Within rev-vdW-DF2, orthorhombic ordered AlP$_{0.2}$As$_{0.6}$Sb$_{0.2}$ in Imm2 (using the Ga$_{5}$PAs$_{3}$Sb cell parameters) (remark: doubtful) is found to have a directional harmonic mean hole mass ⟨1/m$_{h}$*⟩⁻¹ of 0.403 m₀. Within HSE12s, trigonal Rb$_{2}$CuNiCl$_{6}$ in P$\bar{3}$m1 ((0001) biaxial strain, ε = +2%) is found to have a largest atomic spin magnetic moment of 1.729 μB. Ti2Pt2InSb in I-42d (+2.4% biaxial strain in the (001) plane) was studied in LAK (remark: doubtful), where its electron band mass equals 0.68 m₀. Within SOGGA11, tetragonal Mg$_{3}$BN$_{3}$ in P4/mmm ((100) biaxial strain, ε = +0.75%) is found to have a minimum optical phonon frequency ω$_{min}$ at the Γ point (imaginary modes negative) of 141.3 1/cm. HfPdCu in I4mm (-0.5% biaxial strain in the (110) plane) was studied in HISS, where its cell volume per atom equals 16 Å3/atom. SrGe2P2 in R-3m was studied in DFT (LDA), where its density of states within about 0.2 eV of the Fermi energy equals 0.061 states/eV per atom. Within DFT (LDA), trigonal Ti$_{2}$CN in P$\bar{3}$m1 (P$\bar{3}$m1 atomic arrangement with 100% mixed pairs) is found to have a density of states within about 0.4 eV of the Fermi energy of 0.416 states/eV per atom. Within DFT-r2SCAN, cubic Pb$_{7}$SnTe$_{8}$ in Fm$\bar{3}$m is found to have a crystallographic density D$_{x}$ of 7.770 g/cc, a mean distance to the closest neighbouring atom of 3.245 Å, a unit-cell edge length a of 13.03 Å and a Te-site bond length averaged over the 6 nearest neighbours of 3.258 Å. Within LMBJ, monoclinic AgAlSnS$_{4}$ in C2 is found to have a calculated band gap of 1.6 eV. trigonal Ir$_{3}$Pd$_{2}$Cu in P$\bar{3}$m1 (external pressure of 3 GPa) was studied in DFT-HSE06, where its density of states within about 0.2 eV of the Fermi energy equals 0.891 states/eV per atom. orthorhombic ordered Mg$_{0.5}$Zn$_{0.5}$VO$_{3}$ in Amm2 (120° spiral magnetic order) was studied in DFT-HSE06, where its net magnetization equals 0.0 Bohr magnetons per atom. orthorhombic BaAu$_{2}$SiSe$_{4}$ in I222 was studied in DFT-r2SCAN, where its ΔE$_{f}$ equals -0.9 eV atom⁻¹. triclinic C$_{10}$H$_{6}$S$_{2}$ in P$\bar{1}$ was studied in HSE06+D3, where its electron band mass equals 1.53 m₀. Within DFT-HSE06, monoclinic Bi$_{3}$SbO$_{2}$S$_{4}$ in Cm (external pressure of 3 GPa) is found to have a calculated band gap of 1.8 eV. Within DFT-HSE06, Y2Cu4Bi5 in I4/mmm (on the lattice of Y2Cu4Sb5) is found to have a calculated band gap of 0.0 eV. trigonal MnN$_{2}$Se$_{2}$ in P$\bar{3}$m1 was studied in PBEsol+DMFT, where its largest persistent d-electron local moment in the paramagnet equals 3.319 μB and its largest instantaneous d-shell magnetic moment equals 3.544 μB. tetragonal Ru$_{4}$IrPdGe$_{2}$ in P$\bar{4}$m2 was studied in SevenNet-l3i5 (machine-learned potential), where its minimum optical phonon frequency ω$_{min}$ at the Γ point (imaginary modes negative) equals -70.16 1/cm. Within rSCAN, tetragonal RuPtPdNi$_{5}$ in P4/mmm is found to have a density of states within about 0.2 eV of the Fermi energy of 1.431 states/eV per atom. Within DFT-r2SCAN, monoclinic Ag$_{3}$HfF$_{7}$ in Cm (-1.2% uniaxial strain parallel to [100]) is found to have a first-shell Ag bond distance (max.) of 2.952 Å and an average strain perpendicular to the loading direction of 0.524 %. rhombohedral Pb$_{3}$CdTe$_{4}$ in R$\bar{3}$m ((0001) biaxial strain, ε = -1.2%) was studied in DFT-r2SCAN, where its directional harmonic mean hole mass ⟨1/m$_{h}$*⟩⁻¹ equals 0.258 m₀, its strain energy per atom equals 2.012 meV atom⁻¹ and its half-trace of the in-plane stress tensor (compression negative) equals -0.814 GPa. Pb5CdS3Te3 in P3m1 was studied in SevenNet-l3i5 (machine-learned potential), where its ΔE$_{f}$ equals -0.4 eV atom⁻¹. monoclinic Bi$_{2}$RuFeO$_{6}$ in C2/m was studied in DFT-PBEsol, where its cell volume per atom equals 12 Å3/atom. Within HLE17, Pt2Zn in P63/mmc is found to have a density of states within about 0.2 eV of the Fermi energy of 0.474 states/eV per atom. cubic Kr in Fm$\bar{3}$m was studied in LDA+SOC (remark: doubtful: the result may owe much to the strain of another method's geometry), where its directional harmonic mean hole mass ⟨1/m$_{h}$*⟩⁻¹ equals 2.555 m₀.